Crystal; Space group; Method; Electronic contribution to the dielectric constant from r2SCAN
CaAg2Cl4; Cmmm, No. 65; r²SCAN; 3.63
Sr3W2O9; C2/c; r²SCAN; 4.35